First-principles data

At the r2SCAN ΔSCF on r2SCAN+rVV10 geometries level, a surface Rh atom (bonded to 9 Rh, and to I and Ti of the adsorbate; 0.1 Å above the adsorbate-free surface's top heavy atom; one of 4 alike) beside intact adsorbed TiI4 on clean (111) surface of rhodium (coverage 1.01 per nm²) (remark: its lab check passed, but had no case like this; partly dissociated, with a bond stretched by over 18%; at best metastable, as a reacted form is lower) shows a Rh 3d5/2 BE (vs. E$_{F}$, one-point calibration to experiment) of 306.89 eV, a Rh 3d5/2 binding energy shift relative to the substrate peak of -0.33 eV, a Rh 3d5/2 CLS in the initial-state approximation, relative to the substrate peak of -0.46 eV and a core-hole screening contribution to the Rh 3d5/2 BE shift relative to the substrate signal of 0.13 eV.